Crystal & Case & Theory & Remark & Result \\
\hline
pristine W(110) & reaction WOCl4 → WOCl3* + Cl* at a full inhibitor layer of aniline (bound by aniline → C6H6N* + ½ H2; 2.7 per nm²), A = 1.48 nm², P = 10 Pa & transition-state theory on rev-vdW-DF2//r²SCAN+rVV10 & not checked against measurements; each molecule is taken to wait as the bound ion; from a constrained structure, not a true saddle; the adsorbed precursor is ionized, so this holds only at about one per cell; the product can fall back, so it assumes a further step that takes 1 s; with estimated vibrations & base-10 logarithm of the per-site net rate in s⁻¹ at 250 °C, assuming no competing reactions 0.3; base-10 logarithm of the per-site net rate in s⁻¹ at 400 °C, assuming no competing reactions -1.5; base-10 logarithm of the per-site net rate in s⁻¹ at 550 °C, assuming no competing reactions -3.7 \\
a-HfO$_{2}$ (6.7 OH/nm²) & inhibitor layer of (dimethylamino)dimethyl(octyl)silane (bound by SiMe2(nOct)(NMe2) + H* → SiC10H23* + C2H7N), 1.19 nm² supercell & optB88-vdW//r²SCAN+rVV10 & r2SCAN+rVV10 missed its lab check on layers' densities and losses; one patch of a glass that a learned potential made; sensitive to the site; this layer may not form & saturation coverage, until sites run out or further molecules gain over 1.0 eV less than the first 3.3 molecules per nm² \\
methylated amorphous SiO$_{2}$ with 2.8 Si-CH$_{3}$/nm² and 1.4 OH/nm² (model of SiOCH) & reaction O-H* + TiI4 → O-TiI3* + HI at a full inhibitor layer of (dimethylamino)trimethylsilane (bound by SiMe3(NMe2) + H* → SiC3H9* + C2H7N; 0.7 per nm²), A = 1.45 nm², P = 10 Pa & transition-state theory on HSE06-D3(BJ)//r²SCAN+rVV10 & not checked against measurements; one patch of a glass that a learned potential made; the slab may have a lower form; with estimated vibrations & base-10 logarithm of the per-site net rate in s⁻¹ at 250 °C, assuming no competing reactions -1.8; base-10 logarithm of the per-site net rate in s⁻¹ at 400 °C, assuming no competing reactions -1.5; base-10 logarithm of the per-site net rate in s⁻¹ at 550 °C, assuming no competing reactions -1.3 \\
clean (100)-oriented TiN surface & inhibitor layer of 2,2,6,6-tetramethyl-3,5-heptanedione (enol) (bound by Hthd → C11H19O2* + ½ H2), 1.78 nm² supercell & r²SCAN+rVV10 & this method missed its lab check on layers' densities and losses & incremental reaction energy per molecule from 0 to 0.6 molecules per nm² -2.57 eV \\
pristine Ru(0001) & bis(cyclopentadienyl)cobalt adsorbed on a full inhibitor layer of butanethiol (bound by BuSH → C4H9S* + ½ H2; 5.7 per nm²), 1.57 nm² supercell & optB88-vdW//r²SCAN+rVV10 & not checked against measurements & adsorption energy of the intact molecule, negative when bound -0.75 eV \\
bare Cu(111) & reaction Ru(tmm)(CO)3 → Ru(CO)3* + tmm* (Ru(tmm)(CO)3 = tricarbonyl(trimethylenemethane)ruthenium) at a full inhibitor layer of butanoic acid (bound by nPrCOOH → C4H7O2* + ½ H2; 6.1 per nm²), 1.48 nm² cell, gas at 10 Pa & transition-state theory on rev-vdW-DF2//r²SCAN+rVV10 & not checked against measurements; a surface atom is drawn up, over an unknown barrier; from a constrained structure, not a true saddle; its electronic state is in doubt; the inhibitors move aside, over an unknown barrier; with estimated vibrations & Arrhenius activation energy of the reaction from the adsorbed state at 250 °C 3.53 eV; log10 of the surface reaction rate constant relative to the adsorbed state, k in s⁻¹, T = 250 °C -20.7; log10 of the reactive sticking probability at 250 °C -36.2 \\